Computed values

Ti5Si3C (space group P63/mcm); DFT-r2SCAN; calculated energy band gap: 0.00 eV